A defect pair of an Y atom occupying a Hf lattice site and an Y atom occupying a Hf lattice site in baddeleyite-type hafnium(IV) oxide (charge -1, spin 1/2, about C1 symmetry, nucleus: Y with 7 O at 2.17 to 2.31 Å, part of the defect, 2.26 Å from the atom with the most spin) was studied in r2SCAN on HSE06 geometries (remark: a lower, rearranged state exists), where its net spin within the atom's Voronoi cell equals -0.006 electrons.
Within ωB97X-D3(BJ), the transition state of the gas-phase ligand exchange Pt(acac)2 + SiCl4 → Pt(acac)Cl + SiCl3OC(CH3)(CHC(CH3)(O)) (singlet path, step 2 of 2; acac: acetylacetonate) is found to have a magnitude of ν_imag of 26 1/cm and a net charge of the first reactant fragment from Hirshfeld population analysis of 0.19 e.
Within r2SCAN+rVV10, the band of the antisymmetric deformation of CH3 bonded to Al (2 modes per cell) at the reacting site after the step AlMe3 → AlMe2* + Me* on Ru(0001) surface with a (2×2) overlayer of O in hcp hollows at 0.25 ML coverage (cell area 1.0 nm²) (remark: not checked against measurements; the product may have lower forms) is found to have a per-cell infrared absorption intensity for light polarized normal to the surface of 0.2 km/mol.
Within PBEsol on HSE06 geometries, Al on Zr's site next to Ti on Hf's site in HfZrO4 (Pc) (polar orthorhombic phase, Hf and Zr in alternate (001) planes, charge -2, spin 1/2, about C1 symmetry, nucleus: O with 1 Ti at 2.11 Å, 2 Zr at 2.15 to 2.31 Å and 1 Hf at 2.18 Å, 2.11 Å from the atom with the most spin) is found to have an isotropic hyperfine parameter a for ¹⁷O of 3.30 MHz, a ¹⁷O dipolar hyperfine coupling T (A∥ = a_iso + 2T) of -1.90 MHz, a ¹⁷O NQCC of -1.00 MHz and a net spin within the atom's Voronoi cell of 0.017 electrons.